First-principles data

Compound & Space group & System & Theory & Result \\
\hline
Au2Cu2AgCo3 & R3m & - & EV93 & net magnetization 0.67 Bohr magnetons per atom \\
WTiCo8Al2 & P3m1 & - & HISS & computed band gap E_g 0.00 eV \\
RuO4 & C2/c & at 1.5 GPa & HSE06+D3 & computed band gap E_g 3.74 eV \\
Ti5Si & R32 & P = 2.5 GPa & DFT (PBEsol) & density of states within about 0.2 eV of the Fermi energy 0.928 states/eV per atom \\
Sc5As4S & I4/mmm & - & PET-OMat-S (machine-learned potential) & bulk elastic modulus 87 GPa \\
CdCs2Te2 & Ibam & - & r2SCAN meta-GGA & electron effective mass 0.26 m₀ \\
beta-PbCsBr3 & - & [100] axis strained uniaxially by -1% & DFT (PBEsol) & energy relative to the unstrained structure 0.165 meV atom⁻¹; uniaxial stress (tension positive) -0.123 GPa \\
Cs2UCl6 & P-3m1 & - & DFT (PBEsol) & highest spin magnetic moment among all atomic sites 1.842 μB \\
Cr2FeTe4 & C2/m & - & optB88-vdW & density of states within about 0.2 eV of the Fermi energy 0.544 states/eV per atom; degree of spin polarisation around E_F 63.37 %; highest spin magnetic moment among all atomic sites 3.142 μB \\
SnCoIrV & F-43m & - & DFT (PBEsol) & volume per atom 14.4 Å³ per atom \\
In2ZnTi3 & P4/mmm & - & DFT (PBEsol) & lowest zone-center optical phonon frequency (negative if imaginary) 80.24 1/cm \\
FeScSrBaO6 & F-43m & fixed BaSrLaFeO6 cell & r2SCAN meta-GGA & highest spin magnetic moment among all atomic sites 2.732 μB \\